r²SCAN run on InGaZnO4 (amorphous, low density, 5.24 g/cm³), O atom (bonded to 1 Ga and 2 Zn; 3.27 Å from the defect) at interstitial H (charge -1; as H on metal; nearest metals Ga at 1.5 Å, Ga at 2.8 Å, Zn at 3.0 Å, Ga at 3.1 Å and Zn at 3.7 Å) (remark: not checked against measurements; a learned potential made the glass; usually not the lowest form at this charge; without the cell's charged background, about 0.2 eV higher per unit of positive charge; with the core hole its sign may differ) finished: O 1s XPS binding energy shift (initial-state approximation) referenced to the mean of all O sites in the defect-free film = -0.54 eV, initial-state chemical shift of the O 1s XPS binding energy from the same atom's defect-free value = -0.21 eV